DFT results

formula & symmetry & system & theory & remark & defect formation enthalpy ΔHf [eV] \\
\hline
AuNi3La2As4 & P-4m2 & neutral Au monovacancy, supercell size: 40 atoms, reference: pure elements & GGA-PBEsol & - & -0.04 \\
BaAlSnH & P3m1 & neutral Ba vacancy, 36-atom cell, from the pure elements & MACE-MPA-0 (machine-learned potential) & - & 2.98 \\
Al2Ga2NP3 & P1 & neutral Ga on the P site (site 3 of 3), supercell size: 32 atoms, reference: pure elements & PET-OMat-S (machine-learned potential) & - & 2.73 \\
GaInYLa & P4mm & neutral Y monovacancy, supercell size: 32 atoms, reference: pure elements & r2SCAN+D3(BJ)-ATM+SOC & doubtful: it includes the strain energy of another functional's geometry & 1.72 \\